tetragonal ordered Zn$_{0.8}$Cd$_{0.2}$S$_{0.8}$Se$_{0.2}$ in I-4 by HSE06 → mixing enthalpy with respect to I-4 Cd$_5$S$_4$Se and I-4 Zn$_5$S$_4$Se 4.972 meV atom⁻¹